First-principles data

Q: What does DFT-r2SCAN give for YZn5 (space group P6/mmm, No. 191)?
A: The modulus of elasticity in shear is 58 GPa and the Young's modulus of elasticity is 144 GPa.

Q: What does DFT-r2SCAN give for Li6ZnGa2 (space group Cmcm, No. 63)?
A: The modulus of elasticity in shear is 23 GPa and the Young's modulus of elasticity is 56 GPa.